| Crystal | System | Method | Remark | Cross section at the 1st of 3 maxima in the O K-edge NEXAFS spectrum [Mb] | Absolute height of the 2nd of 3 peaks in the oxygen K-edge absorption spectrum [Mb] | Maximum cross-section of the 3rd of 3 peaks in the O K-edge absorption spectrum [Mb] |
|---|---|---|---|---|---|---|
| amorphous oxide with a metal composition of In:Ga:Zn = 5:1:6 | O atom (of a hydroxyl; neighbours Zn at 2.09 Å (which has 4 O), In at 2.32 Å (6 O), In at 2.39 Å (5 O); H at 0.968 Å; 0.97 Å from the defect) at interstitial H (charge +1; as a hydroxyl; nearest metals Zn at 2.6 Å, In at 2.7 Å, In at 2.7 Å, In at 2.9 Å and Zn at 2.9 Å), broadened by 1 eV, energy scale aligned to the experimental peak of ZnO | r2SCAN with a full core hole | not checked against measurements; a learned potential made the glass | 1.34 | 0.79 | 0.74 |